Calculated properties

HSE06 on r2SCAN geometries predicts that a Ga atom (bonded to 4 O; 3.29 Å from the defect) at an O vacancy holding two H (charge 0; as two H on metals; the missing O was bonded to 2 Ga and 1 Zn; nearest metals Ga at 1.7 Å, Ga at 2.9 Å, Ga at 3.1 Å, Zn at 3.6 Å and Ga at 3.7 Å) in amorphous Ga-Zn-O with Ga:Zn = 1:1 (remark: such values missed their lab check; a learned potential made the glass; includes a lasting rearrangement of the glass) has a C_Q (e²qQ/h) of ⁷¹Ga of 13.6 MHz. r²SCAN gives a Ga atom (bonded to 4 O; 2.66 Å from the defect) at interstitial H (charge -1; as a hydroxyl; nearest metals Ga at 2.4 Å, Ga at 2.5 Å, Ga at 2.7 Å, Ga at 2.7 Å and Ga at 2.8 Å) in glassy Ga₂O₃ (remark: such values missed their lab check; a learned potential made the glass; metals trap two of the electrons) a C_Q (e²qQ/h) of ⁷¹Ga of -14.6 MHz and an electric field gradient asymmetry parameter of 0.71. r²SCAN gives a Ga atom (neighbours O at 1.86, 1.89, 1.89 and 1.93 Å; H at 1.82 Å; nearest metal Zn at 2.87 Å; 1.82 Å from the defect) at an O vacancy with two H 3.6 and 3.9 Å away (charge +2; as one H on metal and a hydroxyl; the missing O was bonded to 1 In and 3 Zn; the metals nearest to the vacant site are Zn at 1.7 Å, Zn at 2.2 Å, Zn at 2.2 Å, In at 2.5 Å and Zn at 3.0 Å) in a-InGaZnO (In:Ga:Zn = 2:1:3) (remark: such values missed their lab check; a learned potential made the glass) a C_Q (e²qQ/h) of ⁷¹Ga of -9.5 MHz and an electric field gradient asymmetry parameter of 0.44. HSE06 on r2SCAN geometries gives a Ga atom (bonded to 5 O; to 4 O without the defect; 3.47 Å from the defect) at interstitial H (charge -1; as a hydroxyl; nearest metals Ga at 2.3 Å, Ga at 2.5 Å, Ga at 2.6 Å, Ga at 2.7 Å and Ga at 2.9 Å) in amorphous In-Ga-O with In:Ga = 1:5 (remark: such values missed their lab check; a learned potential made the glass; metals trap two of the electrons, and in HSE06 such forms are almost never as stable as charge +1; includes a lasting rearrangement of the glass) a C_Q (e²qQ/h) of ⁷¹Ga of -4.0 MHz.